With DFT (r2SCAN), we obtain for orthorhombic Cr1 Fe1 Mo1 (space group Imma, no. 74) a resistivity times mean free path along worst axis of 15.5 ×10⁻¹⁶ Ω m².

With DFT (r2SCAN), we obtain for Ca2RhCu (space group P21/m) a resistivity times mean free path along worst axis of 53.0 ×10⁻¹⁶ Ω m².

With DFT (r2SCAN), we obtain for orthorhombic Au4 Mg4 Y3 (space group Immm, no. 71) a resistivity times mean free path along worst axis of 21.4 ×10⁻¹⁶ Ω m².

Calculations on tetragonal Cr1 Ir1 Ti2 (space group P4/mmm, no. 123) with DFT (r2SCAN) yield a resistivity times mean free path along worst axis of 19.0 ×10⁻¹⁶ Ω m² and a spin polarisation of current of -38 %.

Calculations on orthorhombic Ag3 F8 Mn1 (space group C222, no. 21) with r2SCAN+U yield a resistivity times mean free path along worst axis of 296 ×10⁻¹⁶ Ω m² and a spin polarisation of current of 99 %.

Calculations on AgZn3Al (space group Cm) with DFT (r2SCAN) yield a resistivity times mean free path along worst axis of 12.3 ×10⁻¹⁶ Ω m².

With DFT (r2SCAN), we obtain for tetragonal Co4 Sc3 Zr1 (space group P4/mmm, no. 123) a resistivity times mean free path along worst axis of 14.2 ×10⁻¹⁶ Ω m² and a spin polarisation of current of 50 %.

Calculations on tetragonal Hf1 Nb2 Si2 (space group P4/mbm, no. 127) with DFT (r2SCAN) yield a resistivity times mean free path along worst axis of 40.5 ×10⁻¹⁶ Ω m².

Calculations on tetragonal Ca2 Mg1 Sr1 (space group P4/mmm, no. 123) with DFT (r2SCAN) yield a resistivity times mean free path along worst axis of 16.0 ×10⁻¹⁶ Ω m².

With DFT (r2SCAN), we obtain for Ta4CoSi (space group I422) a resistivity times mean free path along worst axis of 22.6 ×10⁻¹⁶ Ω m².

With DFT (r2SCAN), we obtain for orthorhombic Pt4 Y1 (space group Imma, no. 74) a resistivity times mean free path along worst axis of 28.8 ×10⁻¹⁶ Ω m².

Calculations on hexagonal Cu4 Sc3 Si2 (space group P-62m, no. 189) with DFT (r2SCAN) yield a resistivity times mean free path along worst axis of 20.5 ×10⁻¹⁶ Ω m².

With DFT (r2SCAN), we obtain for Nb3CoB7 (space group Cmcm) a resistivity times mean free path along worst axis of 15.0 ×10⁻¹⁶ Ω m².

Calculations on tetragonal Mo1 Nb14 Ta1 (space group P4/mmm, no. 123) with DFT (r2SCAN) yield a resistivity times mean free path along worst axis of 5.10 ×10⁻¹⁶ Ω m².

Calculations on MgCuZn4 (space group Pmma) with DFT (r2SCAN) yield a resistivity times mean free path along worst axis of 11.9 ×10⁻¹⁶ Ω m².

Calculations on tetragonal Al1 Au4 Ga3 Sr2 (space group P-4m2, no. 115) with DFT (r2SCAN) yield a resistivity times mean free path along worst axis of 31.6 ×10⁻¹⁶ Ω m².

Calculations on monoclinic Au8 Mg2 Sb1 (space group C2/m, no. 12) with DFT (r2SCAN) yield a resistivity times mean free path along worst axis of 15.8 ×10⁻¹⁶ Ω m².

Calculations on tetragonal Ca1 Hf1 Ni2 (space group P4/mmm, no. 123) with DFT (r2SCAN) yield a resistivity times mean free path along worst axis of 14.4 ×10⁻¹⁶ Ω m².

With DFT (r2SCAN), we obtain for monoclinic C3 Ga3 Sc2 V4 (space group C2/c, no. 15) a resistivity times mean free path along worst axis of 37.8 ×10⁻¹⁶ Ω m² and a spin polarisation of current of 4 %.

With DFT (r2SCAN), we obtain for tetragonal La1 N1 Rh1 (space group P42/mmc, no. 131) a resistivity times mean free path along worst axis of 523 ×10⁻¹⁶ Ω m².

With DFT (r2SCAN), we obtain for ThCoGa (space group P-62m) a resistivity times mean free path along worst axis of 22.5 ×10⁻¹⁶ Ω m².

Calculations on monoclinic Ag8 Cu1 Zn2 (space group C2/m, no. 12) with DFT (r2SCAN) yield a resistivity times mean free path along worst axis of 10.5 ×10⁻¹⁶ Ω m².

With DFT (r2SCAN), we obtain for tetragonal Ge1 Rh1 Zn1 (space group I4/mmm, no. 139) a resistivity times mean free path along worst axis of 52.1 ×10⁻¹⁶ Ω m².

Calculations on rhombohedral Ca1 Cu2 Mg2 Sn2 (space group R-3m, no. 166) with DFT (r2SCAN) yield a resistivity times mean free path along worst axis of 33.7 ×10⁻¹⁶ Ω m².

With DFT (r2SCAN), we obtain for monoclinic Hf1 N4 Sc1 Y2 (space group P2/m, no. 10) a resistivity times mean free path along worst axis of 19.1 ×10⁻¹⁶ Ω m².

Calculations on orthorhombic Ir1 Zn6 (space group Cmmm, no. 65) with DFT (r2SCAN) yield a resistivity times mean free path along worst axis of 17.7 ×10⁻¹⁶ Ω m².

Calculations on LiLaZn2Ge2 (space group P-3m1) with DFT (r2SCAN) yield a resistivity times mean free path along worst axis of 72.8 ×10⁻¹⁶ Ω m².

Calculations on tetragonal Au1 Pt6 Sn1 (space group P4/mmm, no. 123) with DFT (r2SCAN) yield a resistivity times mean free path along worst axis of 9.33 ×10⁻¹⁶ Ω m².

With DFT (r2SCAN), we obtain for orthorhombic Al1 Nb1 V1 (space group Imma, no. 74) a resistivity times mean free path along worst axis of 20.7 ×10⁻¹⁶ Ω m².

With DFT (r2SCAN), we obtain for orthorhombic Ge2 Y1 (space group Cmmm, no. 65) a resistivity times mean free path along worst axis of 37.3 ×10⁻¹⁶ Ω m².

Calculations on rhombohedral Ga7 Sn6 (space group R-3m, no. 166) with DFT (r2SCAN) yield a resistivity times mean free path along worst axis of 15.2 ×10⁻¹⁶ Ω m².

Calculations on Sc2IrZn (space group P4/mmm) with DFT (r2SCAN) yield a resistivity times mean free path along worst axis of 19.8 ×10⁻¹⁶ Ω m².